Computed values

[DFT-r2SCAN] AlAs in F-43m, pure shear stress on the (111) plane in the [1-10] direction: strain energy (at 21% shear strain) = 105.2 meV/atom, strain energy (at 24.5% shear strain) = 139.1 meV/atom, strain energy (at 28% shear strain) = 176.2 meV/atom, strain energy (at 31.5% shear strain) = 215.3 meV/atom, strain energy (at 35% shear strain) = 255.4 meV/atom, strain energy (at 38.5% shear strain) = 294.7 meV/atom
[HISS] V_O with added F near the a-HfO₂/a-In₃GaZn₂O₈ interface, 1.2 Å deep in a-In₃GaZn₂O₈, measured from interface 1 (remark: one site in one model; the defect moves or rebonds away from this site; a lower structure may be missing; not checked against measurements): binding energy (positive if bound) relative to a free F atom (Fermi level at the VBM of amorphous In3GaZn2O8) = 2.25 eV, binding energy (positive if bound) relative to a free F atom (Fermi level at mid-gap of amorphous In3GaZn2O8) = 3.85 eV
[DFT-r2SCAN] low quartz (SiO₂), B_Si–V_O complex, charge 0, C1 symmetry, atom: the defect's B, with 3 O as neighbours: on-site force constant (stiffest axis, with all other atoms held) = 52.0 eV/Å², on-site force constant (middle axis, with all other atoms held) = 50.0 eV/Å², on-site force constant (softest axis, with all other atoms held) = 13.4 eV/Å²
[DFT-r2SCAN] a-InGaZnO₄ (cooling rate 270 K/ps), O atom (bonded to 2 In and 1 Ga; to 2 In, 1 Ga and 1 Zn without the defect; 3.18 Å from the defect) at an O vacancy (charge +2; the missing O was bonded to 3 In and 1 Ga; nearest metals In at 2.0 Å, In at 2.2 Å, Ga at 2.8 Å, In at 2.8 Å and In at 3.5 Å) (remark: such values missed their lab check; a learned potential made the glass; the structure isn't a minimum in HSE06; includes a lasting rearrangement of the glass): quadrupole coupling C_Q of ¹⁷O = 5.51 MHz, field-gradient asymmetry η = 0.23
[r2SCAN+rVV10] bare m-ZrO₂(-111) surface, N atom (bonded to 2 C and Hf; one of 2 alike) of intact adsorbed Hf(NMe2)4, adsorption density 0.75 nm⁻²: shortest bond length N-C = 1.44 Å, longest bond length N-C = 1.45 Å, bond length N-Hf = 2.07 Å, height above the adsorbate-free surface's top heavy atom = 2.7 Å
[rev-vdW-DF2] the reaction MoH2Cp2(g) + 4 CH3CH2OH(g) → Mo(s) + 4 CH3CHO(g) + 5 C2H4(g) (remark: this method missed its lab check, putting depositions too far uphill): electronic reaction energy = 3.51 eV, reaction free energy with each gas at 1 bar (200 °C) = -0.33 eV, reaction free energy with each gas at 1 bar (300 °C) = -1.05 eV, reaction free energy with each gas at 1 bar (400 °C) = -1.75 eV
[a collision-limit estimate on ωB97M(2)//PBE0-D3(BJ)] gas-phase reaction Ca(OiPr)2 → Ca(OiPr) + OiPr (remark: not checked against measurements): log10 of an upper bound on the high-pressure rate constant in s⁻¹ (200 °C) = -25.7, log10 of an upper bound on the high-pressure rate constant in s⁻¹ (300 °C) = -18.0, log10 of an upper bound on the high-pressure rate constant in s⁻¹ (400 °C) = -12.5
[r2SCAN+rVV10] VCp2 adsorbed on bare Cu(111), intact molecule, surface coverage 1.14 nm^-2 (remark: this method missed its lab check): adsorption energy (negative if bound) = -0.81 eV
[HSE06 on r2SCAN geometries] InN in P6₃mc, 30° Shockley partial dislocation on the basal plane, Burgers vector 1/3⟨1-100⟩, line along ⟨11-20⟩, glide plane (0001), core structure: glide set, unreconstructed, dipole array with cores 17 Å apart (remark: not checked against measurements; the cell has little or no gap, so it may not be converged): line energy (core, elastic and stacking fault parts, mean of the In and N cores) = 0.596 eV/Å
[rev-vdW-DF2] chain-C6(ad) → CCCC(ad) + C2(ad) on the Si termination of NbSi₂(10-12), chain-C6: a chain of bare carbon atoms (remark: not checked against measurements): reaction energy (each species adsorbed separately) = -0.01 eV
[B2GP-PLYP-D3(BJ)//ωB97X-D3(BJ)] electron ionization of gaseous S(OH)₂ with neutral loss of S(OH) to leave OH⁺ and 2 free electrons (remark: not checked against measurements): thermochemical threshold energy at 0 K = 15.96 eV
[r2SCAN ΔSCF on r2SCAN+rVV10 geometries] TiN(111), with a full layer of O in the places of the next N, and H on one O in three, surface Ti atom (bonded to 3 O, and to O and C of the adsorbate; 0.7 Å above the adsorbate-free surface's top heavy atom) beside intact adsorbed benzaldehyde, coverage 1.08 per nm² (remark: its lab check passed, but had no case like this; an idealized termination; a bond of the surface opens): core-level Ti 2p3/2 binding-energy shift (relative to the substrate's own line) = 0.69 eV, initial-state part of the Ti 2p3/2 shift (relative to the substrate's own line) = 0.13 eV, final-state (screening) part of the Ti 2p3/2 shift (relative to the substrate's own line) = 0.56 eV
[DFT-r2SCAN] Ti in P63/mmc, interstitial B, most stable site, B next to 6 Ti, B taken from α-rhombohedral B (remark: this method missed its lab check on heats of solution): solution energy (without zero-point energy) = -0.41 eV
[ωB97X-D3(BJ)] transition state of the gas-phase ligand metathesis of SiHCl₃ with Zn(C₂H₅)₂ yielding SiHCl₂CH₂CH₃ and Zn(C₂H₅)Cl, on the singlet surface: Si-Cl distance (breaking bond) = 2.11 Å, Si-Cl Mayer bond order (breaking bond) = 0.98, Zn-C distance (breaking bond) = 2.11 Å, Zn-C Mayer bond order (breaking bond) = 0.53, Si-C distance (forming bond) = 2.28 Å, Si-C Mayer bond order (forming bond) = 0.54
[harmonic transition-state theory on optB88-vdW//rev-vdW-DF2] reaction Ru(CH₂CHCHCH₂)* + O* → Ru(CH₂CHCHCH)* + OH* on the Ru(10-11) surface (remark: the same calculation in rev-vdW-DF2 missed its lab check on barriers): log10 of the forward rate constant in s⁻¹ (200 °C, per site at unit coverages) = -1.0, log10 of the forward rate constant in s⁻¹ (300 °C, per site at unit coverages) = 1.5, log10 of the forward rate constant in s⁻¹ (400 °C, per site at unit coverages) = 3.2, log10 of the backward rate constant in s⁻¹ (300 °C, per site at unit coverages) = 4.4
[transition-state theory on r2SCAN-D4//PBE0-D3(BJ) with Lindemann falloff] gas-phase reaction CH3CH2CH2N(CH3)CH3 → HN(CH3)2 + CH3CHCH2 (remark: the same calculation in ωB97M-V missed its lab check on main-group rates): log10 of the rate constant in s⁻¹ (300 °C, in 100 Pa of N2) = -11.2